DFT-PBEsol predicts that the band of the symmetric Cu-Cl stretch of Cl bonded to two Cu (one mode per cell) at the reacting site after the step MoO2Cl2 → MoO2Cl* + Cl* on clean Cu(110) surface (simulation cell of 1.1 nm²) (remark: such values missed their lab check in r2SCAN+rVV10; the product may have lower forms) has a harmonic frequency of 321 cm⁻¹.
rev-vdW-DF2 gives the band of the bend of SiH bonded to three Si (8 modes per cell) at the reacting site after the step Si-H* + Hf(MeCp)2Me(OMe) → Si-Hf(MeCp)2(OMe)* + CH4 on Si(100)-(2×1)-H phase with all dimers doubly occupied as H–Si–Si–H (simulation cell of 1.2 nm²) (remark: the product may have lower forms) a harmonic band position averaged over modes with intensities as weights of 598 cm⁻¹.
r2SCAN+rVV10 predicts that the band of the bend of NH bonded to two Si (one mode per cell) at the reacting site before the step N-H* + SiMe3(NMe2) → N-SiMe3* + HNMe2 on amorphous Si3N4 surface terminated with 4.3 NH2 and 4.3 NH groups per nm² (simulation cell of 1.2 nm²) (remark: such values missed their lab check in r2SCAN+rVV10; one small patch, and a learned potential made the glass) has a harmonic frequency of 989 cm⁻¹ and a harmonic freq. (deuterated, H → D) of 787 cm⁻¹.
DFT-PBEsol gives the band of the symmetric Mo-O stretch of O bonded to three Mo (one mode per cell) at the reacting site after the step OH* → O* + H* (earlier: OH is adsorbed alone) on bare Mo(110) (1.1 nm² cell) (remark: such values missed their lab check in r2SCAN+rVV10; the product may have lower forms) a harmonic frequency of 541 cm⁻¹.
DFT-PBEsol gives the band of the bend of OH bonded to two Hf (the higher in wavenumber of 2 such; 3 modes per cell) at the reacting site before the step O-H* + TiCl4 → O-TiCl3* + HCl on hydroxylated m-HfO2(-111) surface (OH coverage: 2.3 nm⁻² terminal, 2.3 nm⁻² bridging) (simulation cell of 1.3 nm²) (remark: such values missed their lab check in r2SCAN+rVV10) a harmonic band position averaged over modes with intensities as weights of 1136 cm⁻¹.
DFT-r2SCAN predicts that Sc(Ga)–Be(i) in α-GaN (charge +2, Cs symmetry, local vibrational mode: the 2nd highest of 7) has a harmonic vibrational frequency of 826 cm⁻¹.
DFT-PBEsol gives the band of the rock of CH3 bonded to C (mixed with the wag of CH2 bonded to C and Zn; the 2nd highest in wavenumber of 3 such; one mode per cell) at the reacting site after the step ZnEt2 → ZnEt* + Et* on clean Ir(111) surface (simulation cell of 1.0 nm²) (remark: such values missed their lab check in r2SCAN+rVV10; the product may have lower forms) a harmonic frequency of 1094 cm⁻¹.
r2SCAN+rVV10 predicts that a gain peak (mostly the symmetric C-H stretch of CH3 bonded to O) in the infrared difference spectrum (after less before, reacting groups only, field normal to the surface, 20 cm-1 line width) of the step O-H* + Si(nPr)(OMe)3 → O-Si(OMe)3* + C3H8 on hydroxylated α-cristobalite SiO2(101) (single silanols, 4.9 OH/nm²) (simulation cell of 1.6 nm²) (remark: such values missed their lab check in r2SCAN+rVV10; the product may have lower forms) has a harmonic frequency of 3017 cm⁻¹.
r2SCAN+rVV10 gives the band of the antisymmetric C-H stretch of CH3 bonded to C (the higher in wavenumber of 2 such; 2 modes per cell) at the reacting site after the step Ru(dmbd)(CO)3 → Ru(dmbd)(CO)2* + CO* (dmbd = 2,3-dimethylbutadiene) on clean W(110) surface (simulation cell of 1.1 nm²) (remark: such values missed their lab check in r2SCAN+rVV10; the product may have lower forms) a harmonic band position averaged over modes with intensities as weights of 3127 cm⁻¹, a 0→1 transition wavenumber (Morse oscillator estimate) of 3000 cm⁻¹ and a harmonic freq. (deuterated, H → D) of 2314 cm⁻¹.
rev-vdW-DF2 gives the band of the O-H stretch of OH bonded to Mo and two Zr (one mode per cell) at the reacting site after the step O-H* + MoO2Cl2 → O-MoO2Cl* + HCl on hydroxylated monoclinic ZrO2(001), with 7.5 bridging OH per nm² (1.1 nm² cell) (remark: such values missed their lab check in r2SCAN+rVV10; the product may have lower forms) a harmonic frequency of 3627 cm⁻¹.
DFT-PBEsol predicts that C(S)–C(S) in 2H-WS2 (space group P63/mmc) (2H polytype, at the measured lattice, charge 0, D3h symmetry, local vibrational mode: the highest of 5, shared by the defect's C and C, 2-fold degenerate) has a harmonic vibrational frequency of 712 cm⁻¹.
PBEsol at r2SCAN's lattice predicts that C on O's site next to N on O's site in α-Al2O3 (space group R-3c) (charge 0, C1 symmetry, local vibrational mode: the only one) (remark: its lab check passed, but had no case like this) has a harmonic vibrational frequency of 955 cm⁻¹.
DFT-PBEsol gives the band of the C-O stretch of O bonded to C and Ru (one mode per cell) at the reacting site after the step CoCp(CO)2 → Co(C5H5)(CO)* + CO* on bare Ru(0001) (1.0 nm² cell) (remark: such values missed their lab check in r2SCAN+rVV10; the product may have lower forms) a harmonic frequency of 1451 cm⁻¹.
DFT-r2SCAN gives Mg(In)–P(In) in zinc-blende InP (space group F-43m) (charge 0, C1 symmetry, local vibrational mode: the 11th highest of 12 found about its light atoms, in a phonon gap) (remark: its lab check passed, but had no case like this; further local modes may be missing) a harmonic vibrational frequency of 198 cm⁻¹ and a vibrational frequency in the harmonic approximation with magnesium-26 rather than magnesium-24 in the defect center of 197 cm⁻¹.
r2SCAN+rVV10 gives the band of the bend of OH bonded to Ga and In (the higher in wavenumber of 2 such; one mode per cell) at the reacting site after the step O-ZrCl3* + H2O → O-ZrCl2(OH)* + HCl (earlier: ZrCl4 binds at O-H and loses Cl as HCl) on amorphous InGaZnO4 with 6.9 OH per nm² (1.2 nm² cell) (remark: such values missed their lab check in r2SCAN+rVV10; one small patch, and a learned potential made the glass; other bonds also changed, which the equation doesn't show; the product may have lower forms) a harmonic frequency of 1100 cm⁻¹ and a harmonic freq. (deuterated, H → D) of 808 cm⁻¹.
RPBE at r2SCAN's lattice predicts that Mg on Si's site next to a vacancy of C in 4H-SiC (space group P63mc) (4H polytype, charge -2, Cs symmetry, local vibrational mode: the 3rd highest of 3, mostly of atoms other than the defect's Mg, in a phonon gap) (remark: its lab check passed, but had no case like this) has a harmonic vibrational frequency of 668 cm⁻¹.
DFT-r2SCAN predicts that Cl on S's site next to O on S's site in 2H-MoS2 (space group P63/mmc) (2H polytype, at the measured lattice, charge +1, C3v symmetry, local vibrational mode: the highest of 3) has a harmonic vibrational frequency of 530 cm⁻¹ and a harmonic vibrational frequency with ¹⁸O substituted for ¹⁶O at the defect O atom of 507 cm⁻¹.
HSE06 at r2SCAN's lattice gives N(O)–Zn(In) in bixbyite In2O3 (space group Ia-3) (charge +4, C1 symmetry, local vibrational mode: the highest of 4 found about its light atoms) (remark: its lab check passed, but had no case like this; the defect has a further local mode, which wasn't calculated) a harmonic vibrational frequency of 1469 cm⁻¹.